Computed values

gaseous InMe2(SiH3), name: dimethyl(silyl)indium
functional: binary-encounter-Bethe (BEB) theory on G0W0 levels//ωB97X-D3(BJ)
remark: not checked against measurements
10 eV total electron ionisation (EI) cross-section: 0.301 Å²
12 eV total electron ionisation (EI) cross-section: 1.04 Å²
15 eV total electron ionisation (EI) cross-section: 3.13 Å²
20 eV total electron ionisation (EI) cross-section: 6.99 Å²
30 eV total electron ionisation (EI) cross-section: 12.1 Å²
50 eV total electron ionisation (EI) cross-section: 15.7 Å²

the reaction MoI4* + SiH3* → MoI3* + SiH3I* on Si-terminated Mo5Si3(110)
functional: rev-vdW-DF2
remark: this method missed its lab check; only an estimate, as no saddle converged
activation energy E_a (reference: reactants adsorbed separately): 0.88 eV

monoclinic gallium sesquioxide, complex of a sulfur-on-oxygen substitution and a lithium-on-gallium substitution, charge +1, spin 1/2, on the Ga site with 4 O at a mean 1.84 Å and the O site with 3 Ga at a mean 1.91 Å, about C1 symmetry, nucleus: O with 3 Ga at 1.84 to 1.97 Å, 2.78 Å from the atom with the most spin
functional: hybrid DFT (HSE06)
remark: this charge is never the stable one
smallest-magnitude principal value of the ¹⁷O hyperfine tensor: -21.3 MHz
intermediate-magnitude principal value of the ¹⁷O hyperfine tensor: -21.7 MHz
¹⁷O A-tensor eigenvalue of largest magnitude: -59.1 MHz
core spin-polarisation contribution to A_iso(¹⁷O): 10.2 MHz

reconstructed clean C54-TiSi2(001) after adsorption of 0.6 N per nm², surface area of 1.57 nm² per cell
functional: r2SCAN+rVV10
remark: a rebuilt layer, which a real surface needn't reach
avg. Bader charge, added N bonded to 1 Si and 3 Ti: -1.91 e
mean d(N–Ti) for added N coordinated to 1 Si and 3 Ti: 2.063 Å
mean r_N–Si for added N bound to 1 Si and 3 Ti: 1.771 Å

amorphous indium gallium zinc oxide with an atomic ratio of In:Ga:Zn = 1:4:1, O atom (bonded to 1 In, 2 Ga and 1 Zn; 3.31 Å from the defect) at an O vacancy (charge 0; the missing O was bonded to 1 In, 1 Ga and 1 Zn; nearest metals Ga at 1.5 Å, In at 1.8 Å, Zn at 2.5 Å, Ga at 3.3 Å and Ga at 3.5 Å)
functional: DFT (r2SCAN)
remark: such values missed their lab check; a learned potential made the glass
C_Q (e²qQ/h) of ¹⁷O: 1.78 MHz
asymmetry parameter η of the electric field gradient tensor: 0.72

amorphous InGaZnO4 of low density (5.53 g/cm³), O atom (neighbours Ga at 1.85 Å (which has 4 O), Zn at 2.06 Å (5 O), In at 2.18 Å (5 O); 1.74 Å from the defect) at an O vacancy (charge +2; the missing O was bonded to 2 In and 2 Zn; nearest metals In at 2.0 Å, Zn at 2.5 Å, In at 2.6 Å, Zn at 3.1 Å and Zn at 3.3 Å), 1 eV broadening, energy scale calibrated to ZnO's measured peak
functional: LAK with a full core hole on r2SCAN geometries
remark: such values missed their lab check; a learned potential made the glass; includes a lasting rearrangement of the glass
oxygen K-edge photoabsorption onset (defined by σ reaching 0.25 Mb): 531.50 eV
center of mass of the O K-edge XAS spectrum between 528 and 548 eV: 538.20 eV
E_peak (O K-edge XAS, peak 1 of 3): 534.1 eV
E_peak (O K-edge XAS, 2nd of 3 peaks): 540.4 eV
position of the 3rd of 3 oxygen K-edge X-ray absorption peaks: 544.0 eV

La_Si near the a-La2O3/a-SiO2 interface, 2.7 Å into the amorphous SiO2 from interface 1, at a site bonded to 4 O, Fermi level at the VBM of amorphous La2O3, against double hcp La and Si
functional: DFT (r2SCAN)
remark: one site in one model; includes a wider rearrangement of the stack; not converged with the cell's size; not checked against measurements
defect formation energy in charge state -1: 1.12 eV

Pb on Sn's site in free-standing monolayer 1T-SnSe2
functional: hybrid DFT (HSE06)
equilibrium charge state at midgap: 0.00 e
q_max (stable charge states): 0.00 e
most negative thermodynamically stable charge: -1 e

Si(100)-(2×1) slab with one NH2 at the same end of every dimer in a row and one H at the opposite end, F atom (bonded to B; one of 3 alike) of intact adsorbed BF3, at a coverage of 0.85/nm²
functional: r2SCAN ΔSCF on r2SCAN+rVV10 geometries
remark: not checked against measurements
F 1s XPS chemical shift referenced to the F atom bonded to B in the free BF3 molecule: -4.73 eV
F 1s CLS in the initial-state approximation, relative to F bonded to B in isolated BF3 molecules: -2.20 eV
screening contribution to the F 1s binding energy shift with respect to F bound to B in gaseous BF3: -2.53 eV

α-cristobalite SiO2(101) with 4.9 NH2 per nm², etch step (*O)3Si(NH2) + HF(g) + HF(g) → (*O)2SiF(NH2) + *OH + HF(g) (HF breaking the Si-O back bond, with a second HF as the proton's relay), 1.63 nm² cell
functional: HSE06-D3(BJ)//r2SCAN+rVV10
remark: r2SCAN+rVV10 missed its lab check on barriers; a higher saddle may lie on the way; the surface is metastable, as it has a lower form
ΔE‡ relative to the adsorbed reactants: 1.63 eV
barrier height relative to the separated reactants: 0.23 eV
reverse activation barrier with respect to the adsorbed final state: 0.35 eV

uncovered monoclinic WO3(001), reaction AlMe3 → AlMe2* + Me* (dissociative adsorption), A = 1.08 nm² per surface cell
functional: RPBE//r2SCAN+rVV10
remark: not checked against measurements; charge probably enters the slab's conduction band, so it's sensitive to the k-mesh and method; its electronic state is in doubt
E(product, best site found) − E(separated reactants): -0.49 eV

4H-SiC (space group P63mc), S on C's site next to a vacancy of Si, in its lowest form at each charge
functional: hybrid DFT (HSE06)
remark: the spin is unsure; its two charges lie on unlike sites or axes; not checked against measurements
CTL (+1/0) referenced to the valence band edge, cell volume changed hydrostatically by -1.5%: 1.322 eV
CTL (+1/0) referenced to the valence band edge, cell volume changed hydrostatically by +1.5%: 1.356 eV
ε(+1/0) − E_VBM at -2% biaxial (001) strain: 1.267 eV
ε(+1/0) − E_VBM at +2% biaxial (001) strain: 1.187 eV
defect level E(+1/0) − E_v in the most stable orientation, uniaxially stressed along [100] to -1% strain: 1.290 eV
defect level E(+1/0) − E_v in the most stable orientation, uniaxially stressed along [100] to +1% strain: 1.321 eV